formula & case & method & remark & activation barrier from the adsorbed state [eV] \\
\hline
bare amorphous HfO2 & reaction Ru(EtCp)2 → Ru(EtCp)* + EtCp* (Ru(EtCp)2 = bis(ethylcyclopentadienyl)ruthenium), 1.19 nm² cell & optB88-vdW//r²SCAN+rVV10 & r2SCAN+rVV10 missed its lab check on barriers; a lower path may exist; crowded by its periodic images; one patch of a glass that a learned potential made & 2.34 \\